Calculated properties

Compound  Space group  Theory  Result
YbPdIn4  Cmcm  r²SCAN  imaginary dielectric function ε2 (interband only) at 0.5 eV 116; imaginary dielectric function ε2 (interband only) at 0.75 eV 57; imaginary dielectric function ε2 (interband only) at 1 eV 38; imaginary dielectric function ε2 (interband only) at 1.25 eV 38; imaginary dielectric function ε2 (interband only) at 1.5 eV 33; imaginary dielectric function ε2 (interband only) at 2 eV 26
monoclinic AcBeBrF₄  C2/m, No. 12  HSE06  computed lowest direct bandgap 5.31 eV; computed band gap with SOC 5.26 eV; computed min. direct gap (incl. SOC) 5.28 eV
cubic BiPdS  P2₁3, No. 198  r²SCAN  avg. Bader charge (Bi) 0.82 e; avg. Bader charge (Pd) -0.08 e; avg. Bader charge (S) -0.74 e
Rh2Pt  Pnma  r²SCAN  imaginary dielectric function ε2 (interband only) at 3 eV 14; imaginary dielectric function ε2 (interband only) at 5 eV 4.2
monoclinic TlLa₂NiO₆  P2₁/c, No. 14  r2SCAN+U  width of the fully spin-polarized energy window below the VBM 0.72 eV; spin splitting between the conduction band edges 1.15 eV
monoclinic Sr₃In₂Al₂  C2/m, No. 12  r²SCAN  ratio of absorption cross-section to particle volume for a small sphere suspended in water at wavelengths of 400 to 700 nm 24 μm²/μm³; ratio of absorption cross-section to particle volume for a small sphere suspended in water at wavelengths of 700 to 1350 nm 6.1 μm²/μm³
Li3Ca2RuO6  C2/m  r²SCAN  net magnetization 0.00 μB/atom
Ba2Pt3Zn  Pmm2  r²SCAN  elastic constant C44 22.8 GPa; elastic constant C55 21.1 GPa; elastic constant C66 24.3 GPa